Relaxed structures from a DFT study of N on Se's site at the Se core of the 30° Shockley partial in ZnSe (F-43m)

They can include metastable forms and reference structures, such as a clean host or a free molecule. Learned potentials proposed many of the starting structures, and made any amorphous part.

The defect in the dipole's cell (NSe287Zn288, charge -1), relaxed in r2SCAN:
576
Lattice="21.4935 -19.6491 0.9503 20.2659 19.6491 -1.1305 0 0 16.0278" pbc="T T T"
Se 11.005 9.365 -0.536
Zn 27.234 10.288 -0.521
Se 27.23 12.71 -0.483
Se 15.688 6.112 -0.379
Zn 24.954 6.989 -0.411
Se 17.995 9.392 -0.377
Se 24.937 9.424 -0.429
Zn 13.326 10.172 -0.438
Zn 20.31 10.235 -0.375
Se 13.358 12.653 -0.435
Se 20.339 12.686 -0.353
Zn 15.692 13.459 -0.363
Zn 22.659 13.578 -0.385
Zn 22.719 3.692 -0.267
Se 22.664 6.137 -0.349
Zn 17.998 6.933 -0.345
Se 22.74 16.013 -0.316
Zn 18.095 16.756 -0.27
Se 25.249 -0.423 -0.068
Zn 20.603 0.407 -0.083
Zn 27.493 0.468 -0.094
Zn 13.656 0.381 -0.041
Se 16.161 -3.693 0.146
Se 23.12 -3.685 0.095
Zn 18.446 -2.867 0.084
Zn 25.428 -2.884 0.122
Se 30.207 -3.629 0.232
Se 13.918 -6.967 0.33
Se 27.867 -6.954 0.25
Zn 30.189 -6.138 0.325
Zn 11.525 -2.862 0.281
Zn 9.283 -6.131 0.541
Se 9.262 -3.725 0.614
Zn 32.561 -2.917 0.574
Se 37.241 -3.724 0.66
Zn 4.746 -2.384 0.767
N 4.782 -0.427 0.838
Se 39.71 -0.434 0.804
Se 32.774 -0.417 0.854
Zn 2.98 0.269 0.941
Zn 37.439 0.411 0.856
Zn 9.331 0.245 1.02
Se 37.595 2.86 1.058
Zn 5.148 3.688 1.227
Zn 33.089 3.797 1.202
Se 33.069 6.211 1.271
Zn 30.749 0.672 1.409
Se 9.805 2.738 1.37
Zn 7.523 6.886 1.403
Se 30.757 3.037 1.453
Se 12.16 6.038 1.535
Zn 28.41 7.047 1.459
Se 28.404 9.467 1.469
Zn 26.064 13.593 1.508
Zn 12.142 3.524 1.585
Se 26.131 6.166 1.588
Zn 14.469 6.878 1.611
Se 14.493 9.358 1.572
Se 21.468 9.403 1.626
Zn 16.813 10.184 1.622
Zn 23.772 10.254 1.579
Se 16.846 12.649 1.639
Se 23.772 12.689 1.605
Se 16.948 2.848 1.724
Se 23.899 2.86 1.745
Zn 19.242 3.669 1.745
Zn 26.159 3.733 1.662
Se 19.185 6.123 1.664
Zn 21.485 6.956 1.652
Zn 19.173 13.485 1.651
Se 19.228 15.937 1.724
Zn 21.567 16.799 1.679
Se 21.786 -0.42 1.936
Se 28.712 -0.407 1.935
Zn 17.125 0.397 1.915
Zn 24.063 0.416 1.917
Se 14.857 -0.427 1.968
Se 24.317 -16.846 2.11
Zn 19.666 -15.959 2.134
Se 19.63 -3.686 2.098
Se 26.642 -3.677 2.147
Zn 14.963 -2.868 2.137
Zn 21.927 -2.873 2.085
Se 19.711 -13.502 2.209
Se 26.667 -13.491 2.233
Zn 22.046 -12.694 2.193
Se 22.048 -10.228 2.213
Zn 17.419 -9.393 2.249
Zn 24.37 -9.42 2.229
Se 17.386 -6.95 2.229
Se 24.357 -6.95 2.193
Zn 26.677 -6.157 2.238
Zn 19.691 -6.137 2.181
Zn 28.964 -2.898 2.192
Zn 15.129 -12.643 2.293
Se 29.023 -10.264 2.318
Se 15.106 -10.212 2.328
Se 31.357 -6.956 2.349
Zn 12.743 -6.129 2.334
Se 12.695 -3.712 2.282
Zn 31.34 -9.452 2.402
Zn 5.815 0.091 2.415
Zn 10.457 -9.376 2.481
Se 10.442 -6.959 2.528
Zn 33.693 -6.185 2.513
Se 33.74 -3.7 2.579
Zn 8.107 -2.804 2.625
Se 5.784 -3.634 2.677
Zn 36.1 -2.906 2.665
Se 36.246 -0.437 2.843
Zn 40.941 0.404 2.788
Se 1.462 -0.405 2.88
Se 8.091 -0.437 2.923
Zn 34.005 0.462 2.879
Zn 36.491 3.712 3.073
Se 6.244 2.744 3.182
Se 34.158 2.889 3.184
Zn 31.912 7.032 3.292
Zn 8.593 3.457 3.364
Se 8.667 6.013 3.406
Se 29.59 6.242 3.449
Zn 29.556 3.835 3.472
Zn 10.973 6.859 3.515
Se 11.004 9.36 3.467
Zn 27.231 10.297 3.478
Se 27.217 12.722 3.5
Se 13.419 2.797 3.629
Se 15.683 6.101 3.625
Zn 24.954 6.989 3.595
Se 17.986 9.381 3.629
Se 24.936 9.425 3.575
Zn 13.324 10.171 3.566
Zn 20.3 10.214 3.631
Se 13.358 12.652 3.57
Zn 15.691 13.46 3.641
Zn 22.633 13.515 3.619
Se 27.336 2.893 3.671
Zn 15.711 3.633 3.701
Zn 22.719 3.691 3.74
Se 22.664 6.136 3.658
Zn 17.991 6.922 3.659
Se 20.315 12.663 3.654
Se 22.667 15.95 3.688
Zn 18.094 16.763 3.729
Se 11.386 -0.507 3.837
Se 20.436 2.854 3.763
Se 18.317 -0.419 3.935
Se 25.25 -0.424 3.939
Zn 20.597 0.406 3.922
Zn 27.493 0.468 3.913
Zn 13.601 0.322 3.967
Se 20.797 -16.787 4.124
Zn 23.159 -16.003 4.089
Se 16.151 -3.686 4.149
Se 23.122 -3.686 4.103
Zn 18.439 -2.867 4.09
Zn 25.429 -2.885 4.13
Se 23.186 -13.521 4.186
Zn 18.577 -12.672 4.219
Zn 25.512 -12.694 4.229
Se 18.572 -10.222 4.247
Se 25.53 -10.218 4.24
Zn 20.891 -9.411 4.216
Se 20.865 -6.953 4.187
Zn 16.21 -6.126 4.233
Zn 23.177 -6.147 4.189
Se 30.208 -3.627 4.24
Se 16.252 -13.494 4.284
Zn 13.942 -9.387 4.34
Zn 27.862 -9.433 4.303
Se 13.912 -6.959 4.331
Se 27.866 -6.945 4.256
Zn 30.19 -6.135 4.332
Zn 11.54 -2.837 4.318
Se 11.626 -10.197 4.467
Zn 9.272 -6.117 4.546
Se 9.254 -3.711 4.604
Zn 32.562 -2.916 4.58
Se 37.241 -3.722 4.665
Zn 4.73 -2.824 4.743
Se 4.828 -0.389 4.771
Se 39.725 -0.425 4.787
Se 32.773 -0.416 4.86
Zn 2.561 0.388 4.939
Zn 37.447 0.409 4.853
Se 37.597 2.859 5.062
Zn 5.132 3.646 5.137
Zn 33.088 3.798 5.209
Se 33.068 6.213 5.278
Zn 30.749 0.674 5.416
Se 9.884 2.769 5.43
Zn 7.509 6.894 5.368
Se 30.756 3.039 5.46
Se 12.18 6.085 5.54
Zn 28.408 7.048 5.464
Se 28.399 9.469 5.47
Zn 26.088 13.536 5.534
Zn 12.185 3.6 5.584
Se 26.131 6.165 5.594
Zn 14.493 6.898 5.616
Se 14.498 9.372 5.579
Se 21.466 9.398 5.633
Zn 16.817 10.188 5.629
Zn 23.773 10.243 5.588
Se 16.841 12.651 5.647
Se 23.777 12.68 5.614
Se 16.943 2.848 5.728
Zn 26.159 3.732 5.669
Se 19.181 6.121 5.671
Zn 21.483 6.951 5.66
Zn 19.167 13.48 5.661
Se 19.212 15.934 5.731
Zn 21.547 16.777 5.7
Zn 10.249 0.288 5.764
Se 23.899 2.859 5.752
Zn 19.238 3.667 5.751
Se 21.784 -0.421 5.94
Se 28.713 -0.406 5.943
Zn 17.125 0.398 5.922
Zn 24.061 0.415 5.923
Se 14.858 -0.429 5.976
Se 24.256 -16.79 6.119
Zn 19.667 -15.958 6.131
Se 19.628 -3.686 6.102
Zn 21.926 -2.874 6.091
Se 19.712 -13.502 6.214
Se 26.659 -13.518 6.226
Zn 22.045 -12.695 6.188
Se 22.049 -10.229 6.218
Zn 24.37 -9.418 6.24
Se 17.384 -6.95 6.233
Se 24.358 -6.948 6.203
Zn 26.679 -6.157 6.248
Zn 19.69 -6.136 6.186
Se 26.643 -3.677 6.156
Zn 14.97 -2.867 6.153
Zn 28.965 -2.897 6.2
Zn 15.128 -12.641 6.298
Se 29.019 -10.261 6.315
Se 15.104 -10.209 6.333
Zn 17.418 -9.392 6.255
Zn 12.743 -6.143 6.346
Se 12.703 -3.725 6.296
Zn 31.34 -9.456 6.405
Se 31.357 -6.959 6.355
Zn 10.454 -9.379 6.485
Se 10.437 -6.961 6.526
Zn 33.693 -6.186 6.519
Se 33.74 -3.701 6.585
Zn 8.151 -2.854 6.645
Se 5.831 -3.686 6.738
Zn 36.099 -2.905 6.671
Se 36.25 -0.436 6.844
Zn 5.961 0.436 6.802
Zn 40.872 0.41 6.818
Se 1.385 -0.418 6.947
Se 8.2 -0.436 6.898
Zn 34.008 0.461 6.883
Zn 36.49 3.713 7.077
Se 6.268 2.878 7.185
Se 34.158 2.888 7.189
Zn 31.911 7.034 7.3
Zn 8.656 3.608 7.364
Se 8.662 6.098 7.399
Zn 29.555 3.838 7.48
Se 29.587 6.245 7.456
Zn 10.993 6.877 7.53
Se 11.007 9.373 7.477
Zn 27.236 10.277 7.493
Se 27.23 12.7 7.53
Se 13.436 2.829 7.637
Se 15.687 6.111 7.635
Zn 24.954 6.984 7.603
Se 17.987 9.384 7.637
Se 24.937 9.418 7.585
Zn 13.328 10.176 7.576
Zn 20.301 10.214 7.639
Se 13.357 12.655 7.579
Zn 22.636 13.507 7.628
Se 27.336 2.894 7.678
Zn 15.735 3.647 7.715
Zn 22.718 3.689 7.747
Se 22.663 6.133 7.665
Zn 17.996 6.926 7.669
Se 20.315 12.664 7.66
Zn 15.689 13.46 7.651
Se 22.668 15.949 7.696
Zn 18.084 16.758 7.744
Se 20.434 2.853 7.769
Se 11.437 -0.461 7.933
Se 18.32 -0.42 7.94
Se 25.249 -0.423 7.946
Zn 20.599 0.406 7.928
Zn 27.493 0.469 7.92
Zn 13.678 0.388 7.978
Se 20.777 -16.782 8.136
Zn 23.124 -15.962 8.114
Se 23.121 -3.685 8.11
Zn 18.443 -2.868 8.097
Zn 25.428 -2.884 8.137
Se 23.18 -13.498 8.199
Zn 18.577 -12.672 8.224
Zn 25.522 -12.708 8.231
Se 25.534 -10.229 8.247
Zn 20.891 -9.411 8.221
Se 20.864 -6.953 8.193
Zn 16.21 -6.13 8.239
Zn 23.176 -6.147 8.198
Se 16.157 -3.692 8.158
Se 30.209 -3.628 8.247
Se 16.252 -13.493 8.288
Se 18.571 -10.221 8.253
Zn 13.942 -9.391 8.348
Zn 27.866 -9.444 8.313
Se 13.913 -6.964 8.342
Se 27.868 -6.953 8.264
Zn 30.19 -6.138 8.339
Zn 11.533 -2.859 8.3
Se 11.622 -10.194 8.475
Zn 9.284 -6.138 8.556
Se 9.263 -3.726 8.628
Zn 32.563 -2.916 8.588
Se 37.234 -3.723 8.674
Zn 4.727 -2.832 8.765
Se 39.699 -0.43 8.817
Se 4.829 -0.389 8.865
Se 32.778 -0.416 8.868
Zn 37.426 0.411 8.869
Zn 2.559 0.416 8.961
Zn 9.363 0.277 9.055
Se 37.587 2.861 9.072
Zn 5.129 3.654 9.209
Zn 33.09 3.796 9.216
Se 33.069 6.211 9.283
Zn 30.752 0.671 9.424
Se 9.806 2.759 9.38
Zn 7.518 6.884 9.414
Se 30.757 3.038 9.466
Se 12.161 6.041 9.549
Zn 28.409 7.049 9.476
Se 28.401 9.47 9.49
Zn 12.157 3.527 9.602
Se 26.13 6.166 9.604
Zn 14.472 6.879 9.626
Se 14.492 9.359 9.587
Se 21.466 9.396 9.641
Zn 16.811 10.182 9.638
Zn 23.772 10.239 9.596
Se 23.773 12.674 9.624
Zn 26.083 13.53 9.555
Se 16.949 2.848 9.739
Zn 26.159 3.733 9.677
Se 19.184 6.121 9.679
Zn 21.485 6.95 9.667
Se 16.84 12.647 9.654
Zn 19.166 13.478 9.671
Se 19.214 15.932 9.739
Zn 21.55 16.775 9.718
Se 23.898 2.86 9.76
Zn 19.242 3.668 9.76
Se 21.784 -0.42 9.948
Se 28.714 -0.407 9.949
Zn 17.134 0.397 9.93
Zn 24.061 0.416 9.931
Se 14.867 -0.425 9.987
Se 24.254 -16.773 10.121
Zn 19.654 -15.953 10.147
Se 19.629 -3.686 10.11
Zn 21.926 -2.873 10.099
Se 19.709 -13.499 10.223
Se 26.663 -13.517 10.243
Zn 22.04 -12.684 10.206
Se 22.047 -10.222 10.227
Zn 24.373 -9.424 10.247
Se 17.384 -6.951 10.241
Se 24.359 -6.953 10.209
Zn 19.69 -6.138 10.194
Se 26.642 -3.678 10.161
Zn 14.963 -2.868 10.152
Zn 28.965 -2.898 10.207
Zn 15.13 -12.643 10.305
Se 29.02 -10.267 10.332
Se 15.106 -10.212 10.34
Zn 17.419 -9.393 10.262
Zn 26.678 -6.158 10.252
Zn 12.741 -6.129 10.349
Se 12.695 -3.712 10.299
Zn 31.338 -9.453 10.416
Se 31.356 -6.957 10.363
Zn 10.455 -9.375 10.496
Se 10.438 -6.957 10.546
Zn 33.692 -6.185 10.528
Se 33.74 -3.7 10.594
Zn 36.099 -2.905 10.683
Zn 8.124 -2.825 10.651
Se 5.817 -3.697 10.758
Zn 40.876 0.41 10.836
Se 36.25 -0.436 10.865
Zn 5.998 0.355 10.944
Zn 34.008 0.461 10.896
Se 8.218 -0.467 10.993
Se 1.391 -0.419 10.956
Zn 36.49 3.713 11.091
Se 6.256 2.834 11.225
Se 34.158 2.889 11.198
Zn 31.913 7.031 11.305
Zn 8.649 3.489 11.401
Se 8.669 6.027 11.422
Zn 29.556 3.834 11.486
Se 29.59 6.241 11.463
Zn 10.981 6.865 11.531
Se 11.004 9.363 11.482
Zn 27.232 10.295 11.509
Se 13.422 2.798 11.649
Se 15.683 6.103 11.64
Zn 24.954 6.989 11.612
Se 17.987 9.382 11.643
Se 24.937 9.425 11.596
Zn 13.326 10.172 11.581
Zn 20.301 10.214 11.646
Se 13.358 12.653 11.586
Se 27.221 12.719 11.558
Zn 22.635 13.512 11.639
Se 27.336 2.893 11.685
Zn 15.713 3.635 11.716
Se 22.664 6.137 11.674
Zn 17.992 6.923 11.674
Se 20.316 12.663 11.668
Zn 15.692 13.461 11.659
Se 22.669 15.948 11.708
Se 20.437 2.855 11.778
Zn 22.72 3.692 11.755
Zn 18.094 16.762 11.756
Se 11.422 -0.508 11.884
Zn 20.6 0.407 11.937
Zn 27.493 0.468 11.926
Se 18.321 -0.418 11.951
Se 25.25 -0.424 11.952
Zn 13.63 0.323 11.998
Se 20.777 -16.782 12.142
Zn 23.122 -15.963 12.135
Se 23.121 -3.686 12.116
Zn 18.44 -2.867 12.104
Zn 25.429 -2.885 12.144
Se 23.179 -13.499 12.209
Zn 18.577 -12.672 12.237
Zn 20.891 -9.412 12.234
Se 20.865 -6.954 12.202
Zn 16.21 -6.127 12.246
Zn 23.177 -6.148 12.202
Se 16.153 -3.687 12.163
Se 16.252 -13.494 12.298
Zn 25.521 -12.715 12.253
Se 18.572 -10.222 12.262
Se 25.534 -10.235 12.257
Zn 27.861 -9.437 12.32
Se 13.913 -6.961 12.344
Se 27.866 -6.949 12.271
Zn 30.189 -6.138 12.348
Se 30.207 -3.629 12.254
Zn 11.545 -2.84 12.345
Zn 13.943 -9.388 12.353
Se 11.626 -10.198 12.48
Zn 9.274 -6.117 12.573
Se 9.26 -3.713 12.64
Zn 32.561 -2.917 12.596
Se 37.241 -3.722 12.682
Zn 4.731 -2.828 12.798
Se 39.726 -0.427 12.845
Se 32.774 -0.418 12.876
Zn 37.448 0.408 12.885
Se 4.826 -0.399 12.987
Zn 2.558 0.387 12.988
Se 37.596 2.86 13.081
Zn 33.089 3.797 13.224
Zn 5.126 3.611 13.256
Se 33.068 6.212 13.291
Zn 30.749 0.672 13.43
Zn 7.508 6.886 13.399
Se 9.875 2.767 13.46
Se 30.757 3.037 13.474
Zn 28.41 7.045 13.481
Se 28.404 9.464 13.492
Zn 12.182 3.594 13.605
Se 12.178 6.082 13.556
Se 26.131 6.165 13.61
Zn 14.491 6.897 13.632
Se 14.5 9.372 13.594
Se 21.47 9.405 13.649
Zn 16.819 10.19 13.645
Zn 23.775 10.259 13.606
Se 23.781 12.696 13.635
Zn 26.077 13.6 13.581
Se 16.945 2.85 13.743
Zn 26.16 3.732 13.684
Se 19.184 6.125 13.686
Zn 21.485 6.958 13.675
Se 16.847 12.653 13.662
Zn 19.175 13.486 13.68
Se 19.227 15.937 13.747
Zn 21.565 16.795 13.739
Zn 10.194 0.274 13.774
Se 23.899 2.859 13.767
Zn 19.239 3.671 13.766
Zn 17.137 0.401 13.942
Zn 24.062 0.415 13.937
Se 14.874 -0.431 14.004
Se 21.785 -0.42 13.955
Se 28.712 -0.407 13.956
Se 24.249 -16.79 14.127
Se 19.629 -3.685 14.116
Zn 21.926 -2.873 14.105
Zn 19.666 -15.958 14.164
Se 19.711 -13.502 14.233
Zn 22.045 -12.697 14.227
Se 22.049 -10.231 14.238
Se 24.358 -6.951 14.215
Se 17.384 -6.95 14.247
Zn 19.69 -6.136 14.201
Se 26.642 -3.678 14.169
Zn 14.975 -2.869 14.169
Zn 28.964 -2.898 14.214
Se 26.663 -13.541 14.256
Zn 15.129 -12.641 14.313
Se 29.018 -10.267 14.332
Se 15.105 -10.21 14.347
Zn 17.418 -9.393 14.27
Zn 24.37 -9.421 14.252
Zn 26.678 -6.159 14.262
Se 12.712 -3.731 14.315
Zn 31.338 -9.46 14.423
Se 31.356 -6.961 14.37
Zn 12.748 -6.147 14.362
Zn 10.457 -9.382 14.501
Se 10.443 -6.966 14.546
Zn 33.692 -6.188 14.535
Se 33.74 -3.702 14.601
Zn 36.1 -2.907 14.689
Zn 8.129 -2.827 14.674
Se 5.806 -3.625 14.821
Se 8.117 -0.415 14.925
Se 36.247 -0.438 14.867
Zn 40.939 0.403 14.866
Zn 34.006 0.461 14.9
Se 1.455 -0.413 15.018
Zn 36.491 3.713 15.096
Se 34.158 2.888 15.205
Zn 5.756 0.246 15.303
Se 6.244 2.789 15.266
Zn 31.912 7.031 15.314
Zn 8.612 3.569 15.403
Se 8.656 6.073 15.42
Zn 29.556 3.834 15.494
Se 29.59 6.241 15.471
Zn 10.982 6.865 15.545
Se 13.433 2.826 15.652
Se 27.336 2.893 15.692
Zn 15.732 3.646 15.728
Se 20.436 2.855 15.783
Se 11.416 -0.469 15.933
Se 18.325 -0.419 15.96
Se 20.795 -16.785 16.155
Zn 23.158 -16.004 16.171
Se 23.189 -13.523 16.222
Zn 18.576 -12.672 16.243
Zn 25.519 -12.707 16.249
Zn 20.89 -9.411 16.239
Se 20.864 -6.953 16.208
Zn 23.176 -6.147 16.209
Se 16.251 -13.493 16.304
Se 18.571 -10.221 16.268
Se 25.533 -10.228 16.259
Zn 27.865 -9.446 16.329
Zn 16.213 -6.131 16.254
Zn 13.944 -9.393 16.363
Se 11.626 -10.198 16.489
